First-principles data

Compound	Space group	Case	Theory	Remark	a_iso(⁷³Ge) [MHz]	⁷³Ge dipolar hyperfine constant T (A∥ = a_iso + 2T) [MHz]
quartz-type GeO2	-	Al–vacancy complex (AlGe–VO), charge 0, spin 1/2, about C1 symmetry, nucleus: Ge with 3 O at 1.76 to 1.78 Å, with the most spin	PBEsol on HSE06 geometries	the isotropic part lacks core polarization	-597	-19.4
diamond-cubic Ge	Fd-3m	Au on Ge's site, at the measured lattice, charge 0, spin 1/2, about Cs symmetry, nucleus: Ge with 3 Ge at 2.43 to 2.48 Å and 1 Au at 2.48 Å, with the most spin, mean of 2 alike	PBEsol on HSE06 geometries	sensitive to the k-mesh; rough, as it's sensitive to the k-mesh; the isotropic part lacks core polarization	-28.4	-5.53
wurtzite AlN	P63mc	Ge on Al's site next to Zn on Al's site, charge -1, spin 1/2, about C1 symmetry, nucleus: Ge with 4 N at 1.90 to 2.00 Å, part of the defect and with the most spin	DD-PBE0 on HSE06 geometries	this charge is never the stable one; the isotropic part lacks core polarization	-516	-9.15
zinc-blende SiGe	F-43m	Fe on Si's site, an ordered alloy, charge -2, spin 2, about Td symmetry, nucleus: Ge with 3 Si at 2.38 to 2.39 Å and 1 Fe at 2.43 Å, 2.43 Å from the atom with the most spin, mean of 4 alike	r²SCAN on HSE06 geometries	the isotropic part lacks core polarization	-7.19	-1.18